Calculated properties

* adsorbed Ir(CH$_3$C(O)CC(CH$_3$)O)(C$_2$H$_4$)$_2$ on the (111) surface of iridium: RPBE//rev-vdW-DF2 (remark: the same calculation in rev-vdW-DF2 missed its lab check; some starts fell apart, so it may be short-lived) ΔE$_{form}$ (ref. Ir(s), CH$_4$(g), H$_2$O(g), H$_2$(g)) 11.89 eV
* RuH$_2$(PF$_3$)$_3$ on Ru(0001): rev-vdW-DF2 (remark: this method missed its lab check; some starts fell apart, so it may be short-lived) ΔE$_{form}$ (ref. Ru(s), HF(g), PH$_3$(g), H$_2$(g)) -8.42 eV
* SiHF on Rh(111): RPBE//rev-vdW-DF2 (remark: the same calculation in rev-vdW-DF2 missed its lab check) E$_{form}$ (ref. HF(g), SiH$_4$(g), H$_2$(g)) -2.12 eV
* CHC(CH)N on Mo(111): RPBE//rev-vdW-DF2 (remark: the same calculation in rev-vdW-DF2 missed its lab check) E$_{form}$ (ref. CH$_4$(g), NH$_3$(g), H$_2$(g)) 3.79 eV
* single F-for-O substitution in a low-density model of amorphous InGaZnO$_4$ at 4.75 g/cm³, at an O site originally bonded to Ga at 1.82 Å, In at 2.06 Å, In at 2.11 Å, Fermi level at the conduction band minimum, against ½F2 and ½O2: DFT (r2SCAN) (remark: a learned potential made the glass; not checked against measurements; one site in one model) E$_{form}$, charge state +1 -0.80 eV
* Rh(CH$_2$CHCH)* on the Si-terminated RhSi(011) surface (MnP structure type, axes b < a < c): rev-vdW-DF2 (remark: this method missed its lab check) reaction energy of formation from solid rhodium, gaseous CH$_4$ and gaseous H$_2$ 2.99 eV
* F at an interstitial site in amorphous In-Zn oxide (In:Zn = 1:5 at. ratio), at a site where it rests at charge -1 as a fluoride ion, with F bonded to Zn at 2.04 Å, Zn at 2.16 Å, Zn at 2.33 Å, Fermi level at the conduction band minimum, against ½F2: DFT (r2SCAN) (remark: a learned potential made the glass; not checked against measurements; one site in one model) E$_{form}$, charge state -1 -2.98 eV
* tetragonal MoSi$_2$(112) slab, Si-terminated, with adsorbed atomic N: r²SCAN+rVV10//rev-vdW-DF2 (remark: the same calculation in rev-vdW-DF2 missed its lab check; the surface itself rearranges) ΔE$_f$ [NH$_3$(g)/H$_2$(g) reference] -0.03 eV